Simulation summary

## Au2Ga2Te3Se (C2)
r²SCAN results
formation energy: -0.29 eV per atom

## Ta2V3Cu (R-3m)
r²SCAN results
remark: without LO-TO splitting
highest optical phonon frequency at Γ: 353 1/cm

## Cu3Ni3Sn2 (Fmmm)
r²SCAN results
formation energy: -0.03 eV per atom

## Ba2MgO3 (Immm)
LDA results
average electron effective mass: 0.48 m₀

## Pb5Se7 (C2/m)
PBEsol results
mass density: 7.888 g/cm^3
average distance from each atom to its closest neighbor: 2.872 Å
b: 4.113 Å
β angle of the conventional unit cell: 102.1 °
mean first-shell distance ⟨R⟩ for the Pb site: 2.897 Å

## TaNiGa (F-43m), -2% biaxial strain in the (001) plane
PBEsol results
lowest optical phonon frequency at Γ (imaginary shown as negative): 194.5 1/cm

## SrPbV2O8 (P-3)
PBEsol results
remark: doubtful: two programs disagree under PBEsol
average electron effective mass: 5.51 m₀

## ordered Ga0.2Al0.8N (R3m), at a pressure of 2 GPa
HSE06 results
theoretical bandgap energy: 4.13 eV